First-principles data

| compound | symmetry | case | functional | remark | result |
|---|---|---|---|---|---|
| fluorinated β-Ga2O3(010), with 2.9 terminal F and 8.7 bridging F per nm² | - | - | HSE06//r2SCAN+rVV10 | the surface is metastable, as it has a lower form; a thin slab's edges, which may be those of its other face | absolute VBM position (vacuum level = 0) -9.82 eV; CBM energy relative to vacuum -5.24 eV |
| amorphous SiO2 film surface with an areal OH density of 4.1/nm² | - | reaction O-H* + Hf(NMe2)4 → O-Hf(NMe2)3* + HNMe2 (Hf(NMe2)4 = tetrakis(dimethylamido)hafnium) at a full inhibitor layer of butyl(dimethylamino)dimethylsilane (bound by SiMe2(nBu)(NMe2) + H* → SiC6H15* + C2H7N; 2.1 per nm²), 1.45 nm² cell, gas at 10 Pa | transition-state theory on r2SCAN+rVV10 | not checked against measurements; from a constrained structure, not a true saddle; one patch of a glass that a learned potential made; the slab has a lower form; the true top may be higher; with estimated vibrations | base-10 logarithm of the per-site net rate in s⁻¹ at 150 °C, assuming no competing reactions -8.1; base-10 logarithm of the per-site net rate in s⁻¹ at 250 °C, assuming no competing reactions -7.6; base-10 logarithm of the per-site net rate in s⁻¹ at 350 °C, assuming no competing reactions -7.2 |
| ligand exchange [Sb(OH)4]⁻ + H⁺ + Cl⁻ → [SbCl(OH)3]⁻ + H2O in water | - | - | ωB97M-V/SMD//B3LYP-D4 with no outer waters and a literature proton hydration energy | not checked against measurements, and ωB97M-V/SMD's mean absolute error on binding constants is 8.1 log units | log10 equilibrium constant (25 °C) 16.9; ΔrG⦵(25 °C) -96.6 kJ/mol |
| SiC | P63mc | one N atom replacing one C atom at the (0001)-plane stacking fault SF(4,1), 4H polytype, Zhdanov numbers counted towards the Si face, charge +1 | r2SCAN (VASP) | - | Q_Bader(N), site nearest the fault plane -2.3 e; d_min(N–Si) at the site closest to the fault plane 1.906 Å; off-center displacement of N at the site closest to the fault plane 0.00 Å; QTAIM charge of N at a site remote from the fault -2.3 e; shortest nearest-neighbour distance d(N–Si) at a site remote from the fault 1.907 Å; off-center displacement of N far from the fault 0.00 Å |
| TiN(100) (clean surface) | - | tricarbonyl(1,3-cyclohexadiene)ruthenium adsorbed on a full inhibitor layer of butanethiol (bound by BuSH → C4H9S* + ½ H2; 5.6 per nm²), 1.78 nm² cell, gas at 10 Pa | transition-state theory on rev-vdW-DF2//r2SCAN+rVV10 | not checked against measurements; its electronic state is in doubt; the reference layer relaxed to a lower form; with estimated vibrations | log10 θ_mol,eq (fractional, non-reactive) at 250 °C -11.6 |
| amorphous In-Ga-Zn-O (In:Ga:Zn = 4:1:1) | - | O atom (bonded to 1 In, 1 Ga and 2 Zn; 2.77 Å from the defect) at an O vacancy holding one H (charge -1; as H on metal; the missing O was bonded to 3 In and 1 Zn; nearest metals Ga at 1.7 Å, In at 1.7 Å, In at 2.5 Å, In at 2.9 Å and Zn at 3.2 Å) | HSE06 on r2SCAN geometries | such values missed their lab check; a learned potential made the glass; metals trap two of the electrons, and in HSE06 such forms are almost never as stable as charge +1 | oxygen-17 quadrupolar coupling C_Q -2.38 MHz |
| the 180° domain wall on (11-20) in wurtzite Al0.917Sc0.042B0.042N | - | the armchair inversion boundary, one random arrangement of 240 sites | r2SCAN+rVV10 | not checked against measurements | domain wall energy per unit area 283 mJ/m²; average activation energy per unit wall area for moving a flat domain wall by one step 276 mJ/m² |
| Pt2Al3 | P-3m1 | randomly placed Pt atoms on Al sites, 6.0 per 100 lattice sites, or 10% of the Al sites, atoms at rest, averaged over directions | r2SCAN + Kubo-Greenwood on PBEsol geometries | not checked against measurements; spin-orbit coupling, which is left out, would probably raise it | ρ_res 67.9 micro-ohm cm; residual electrical resistivity normalized by defect concentration 11 μΩ cm per % of sites |